- P63/mmc WS2(0001) on I-42m Cu2ZnGeSe4(101): r2SCAN+rVV10 with HSE06 band edges valence band discontinuity ΔEv (positive if higher in WS₂) 0.302 eV, conduction band discontinuity ΔEc (positive if higher in WS₂) 1.01 eV
- tetragonal Hf₃Ge₂(110) on a cubic LiI(110) substrate: r2SCAN+rVV10 with HSE06 band edges (remark: this method failed a lab check: a barrier's change between two metals on one substrate) electron injection barrier 1.95 eV, hole injection barrier 3.02 eV
- (011) orthorhombic Zn₂NCl surface (space group Pna2₁): r²SCAN surface energy per unit area 0.73 J/m²
- InGaP₂(001) contacted by TiSi: r²SCAN interfacial energy σ 0.323 J/m²
- hexagonal Hf(0001) on top of α-BiTaO₄(010), coincidence cell 2: r2SCAN+rVV10 minimum distance across the interface d_min 1.96 Å, interface dipole Δ 1.83 eV
- Cmcm CaSO4(100) on I4/mmm Nd2O2Te(101): r2SCAN+rVV10 with HSE06 band edges (remark: 4f levels left out) valence band discontinuity ΔEv (positive if higher in CaSO₄) -4.90 eV, conduction band discontinuity ΔEc (positive if higher in CaSO₄) 1.14 eV
- Pm-3m SrTl(110) on P-3m1 Sm2O2Se(01-11): r2SCAN+rVV10 with HSE06 band edges (remark: this method failed a lab check: a barrier's change between two metals on one substrate; 4f levels left out) electron injection barrier 0.951 eV, hole injection barrier 2.02 eV
- Si(001) contacted by Mo₃Ge: r2SCAN with HSE06 band edges electron injection barrier 0.678 eV, hole injection barrier 0.441 eV
- (110) tetragonal AgCuAl₂Te₄ surface (space group I-4): r²SCAN surface energy per unit area 0.48 J/m²
- tetragonal Ba₂PbO₄(001)/cubic Si(100) heterointerface: r2SCAN+rVV10 with HSE06 band edges valence band discontinuity ΔEv (positive if higher in Ba₂PbO₄) -2.70 eV, conduction band discontinuity ΔEc (positive if higher in Ba₂PbO₄) -1.41 eV
- half-Heusler NbFeSb(100) on top of delafossite CuCrO₂(1-102): r2SCAN+rVV10 minimum distance across the interface d_min 1.93 Å, interface dipole Δ -0.269 eV
- orthorhombic ScAlN₂(110) [wurtzite (10-10)]/cubic CaS(100) heterointerface: r2SCAN+rVV10 with HSE06 band edges valence band discontinuity ΔEv (positive if higher in ScAlN₂) -0.223 eV, conduction band discontinuity ΔEc (positive if higher in ScAlN₂) 0.591 eV
- fcc Au(110) on top of cubic LuPd(110): r2SCAN+rVV10 work of separation W_sep 3.02 J/m², minimum distance across the interface d_min 2.71 Å, contact potential across the interface 1.51 eV
- tetragonal ordered Mg₀.₅Zn₀.₅S (space group I-42d): r²SCAN bulk modulus 68 GPa
- In₀.₁₈₇₅Ga₀.₈₁₂₅As₀.₅P₀.₅/GaP₀.₁₈₇₅As₀.₈₁₂₅ heterostructure (substrate: GaAs(001)): HSE06+SOC conduction band discontinuity ΔEc (positive if higher in GaP0.1875As0.8125) 0.00260 eV, valence band discontinuity ΔEv (positive if higher in In₀.₁₈₇₅Ga₀.₈₁₂₅As₀.₅P₀.₅) -0.137 eV, calculated band gap of In₀.₁₈₇₅Ga₀.₈₁₂₅As₀.₅P₀.₅ 1.59 eV, calculated band gap of GaP0.1875As0.8125 1.46 eV
- Pbcn W2C(010) on I4/mmm KAgO(110): r2SCAN+rVV10 minimum distance across the interface d_min 1.78 Å, interface dipole Δ 2.23 eV
- antiperovskite Na₃OCl(100) on top of tetragonal AlInP₂(100) [zincblende (110)], coincidence cell 2: r2SCAN+rVV10 work of separation W_sep 1.31 J/m², minimum distance across the interface d_min 1.72 Å, interface dipole Δ -2.09 eV
- fcc Au(111) on top of monoclinic BiO₂(111), coincidence cell 2: r2SCAN+rVV10 (remark: this method failed a lab check: work of separation) work of separation W_sep 1.23 J/m²
- hexagonal AlN(11-20)/tetragonal Ca₃BN₃(110) heterointerface: r2SCAN+rVV10 with HSE06 band edges valence band discontinuity ΔEv (positive if higher in AlN) -1.19 eV, conduction band discontinuity ΔEc (positive if higher in AlN) 3.16 eV
- orthorhombic PtGeSe(010)/monoclinic Ga₂O₃(100) heterointerface: r2SCAN+rVV10 with HSE06 band edges valence band discontinuity ΔEv (positive if higher in PtGeSe) 1.83 eV, conduction band discontinuity ΔEc (positive if higher in PtGeSe) -1.44 eV
- rhombohedral PtTe(0001) on a tetragonal Ga₂AsP(100) [zincblende (110)] substrate: r2SCAN+rVV10 with HSE06 band edges (remark: this method failed a lab check: a barrier's change between two metals on one substrate) electron injection barrier 1.24 eV, hole injection barrier 0.516 eV
- MoTe₂/GeH van der Waals heterostructure: r2SCAN+rVV10 with HSE06 band edges conduction band discontinuity ΔEc (positive if higher in MoTe₂) -0.554 eV
- rhombohedral MgAl₂Se₄(0001) on top of rhombohedral RbTbS₂(0001): r2SCAN+rVV10 work of separation W_sep 0.201 J/m², minimum distance across the interface d_min 3.78 Å, interface dipole Δ 1.97 eV
- MgS₀.₆₂₅Se₀.₁₂₅Te₀.₂₅/Cd₀.₄₃₇₅Zn₀.₅₆₂₅S heterostructure (substrate: GaAs(001)): HSE06+SOC conduction band discontinuity ΔEc (positive if higher in Cd0.4375Zn0.5625S) -0.888 eV, valence band discontinuity ΔEv (positive if higher in MgS₀.₆₂₅Se₀.₁₂₅Te₀.₂₅) 0.705 eV, calculated band gap of MgS₀.₆₂₅Se₀.₁₂₅Te₀.₂₅ 2.78 eV, calculated band gap of Cd0.4375Zn0.5625S 2.60 eV
- Ta₃Ni/a-HfO₂ interface: r2SCAN with HSE06 band edges (remark: a learned potential made the glass; doubtful) hole injection barrier 4.02 eV
- bcc K(111) on top of tetragonal CuAl₂(110): r2SCAN+rVV10 work of separation W_sep 0.989 J/m², minimum distance across the interface d_min 3.27 Å, contact potential across the interface -2.26 eV
- La3BiO6 (space group P21/m): HSE06 calculated Eg 3.93 eV
- In₂AsP(001) contacted by PtGe₂: r²SCAN interfacial energy σ 0.578 J/m²
- Ge₀.₄₆₈₇₅Si₀.₅₃₁₂₅/Si heterostructure (substrate: Si(001)): HSE06+SOC conduction band discontinuity ΔEc (positive if higher in Si) -0.165 eV, valence band discontinuity ΔEv (positive if higher in Ge0.46875Si0.53125) 0.489 eV, calculated band gap of Ge0.46875Si0.53125 0.799 eV, calculated band gap of Si 1.12 eV
- CdI₂/GeSe van der Waals heterostructure: r2SCAN+rVV10 with HSE06 band edges conduction band discontinuity ΔEc (positive if higher in CdI₂) -0.392 eV
- Ir(111) bonded to MgO(110): r2SCAN+rVV10 (remark: this method failed a lab check: a work of adhesion's change between two substrates) work of separation W_sep 2.16 J/m², work of adhesion (lesser of the work of separation and twice the metal surface energy) 2.16 J/m², contact angle 105 °
- SrFI/PtSe₂ van der Waals heterostructure: r2SCAN+rVV10 with HSE06 band edges conduction band discontinuity ΔEc (positive if higher in SrFI) 2.27 eV